Task: estimate the r²SCAN with HSE06 band edges result for the Ag<sub>3</sub>Sn/silicon(100) contact (remark: this method failed its lab check).
Answer: n-type SBH 0.59 eV and p-type SBH 0.53 eV

Q: What does r²SCAN+rVV10 give for Zn<sub>3</sub>Mo<sub>2</sub>O<sub>9</sub>(10-2) on top of zinc metasilicate (110)?
A: The work of separation (WoS) is 0.95 J/m^2, the closest atomic contact across the interface is 1.89 angstrom and the interfacial dipole shift is -0.50 eV.

Task: estimate the r²SCAN result for N in place of C at the interface of TiC(111) on 4H-SiC(0001) (0.76×10¹⁴ per cm²) (remark: an idealized interface; this method failed its lab check on Si and Ge).
Answer: change in n-type Schottky barrier height (doped − undoped) 0.00 eV

Q: What does r²SCAN+rVV10 give for protactinium nitride (100) on top of aluminum fluoride (01-12) (remark: this method failed a lab check: work of separation)?
A: The work of separation (WoS) is 0.86 J/m^2.

Task: estimate the r²SCAN+rVV10 result for TmIn<sub>3</sub>(111) on top of lithium phosphide (0001) (remark: this method failed a lab check: work of separation).
Answer: work of separation (WoS) 0.60 J/m^2

Q: What does r²SCAN give for largely disordered Al<sub>3</sub>Ru on alumina, interfacial oxygen 7 nm⁻² (remark: a learned potential made the glass)?
A: The work function of the separated electrode is 4.654 eV.

Q: What does r²SCAN+rVV10 give for CuAl(001) on top of potassium phosphide (10-10) (remark: this method failed a lab check: work of separation)?
A: The work of separation (WoS) is 1.30 J/m^2.

Q: What does r²SCAN+rVV10 give for palladium diarsenide (110) on top of silver sulfate (011)?
A: The closest atomic contact across the interface is 2.34 angstrom and the interfacial dipole shift is -0.50 eV.

Task: estimate the r²SCAN+rVV10 with HSE06 band edges result for WTe2 on WSeS.
Answer: electron barrier from WSeS into WTe<sub>2</sub> 0.369 eV

Task: estimate the r²SCAN+rVV10 result for iridium oxide (100) on top of phosphorus(010).
Answer: closest atomic contact across the interface 1.59 angstrom and interfacial dipole shift 2.06 eV

Q: What does r²SCAN give for indium replacing silicon at the interface between Sc<sub>3</sub>Si<sub>5</sub>(11-20) and Si(001) (1.12×10¹⁴ cm⁻²) (remark: an idealized interface; this method failed its lab check)?
A: The n-type SBH is 0.20 eV and the p-type Schottky barrier height is 0.57 eV.

Task: estimate the r²SCAN result for largely disordered CaNb on alumina, interfacial oxygen 4.5 nm⁻² (remark: a learned potential made the glass).
Answer: work function of the separated electrode 2.856 eV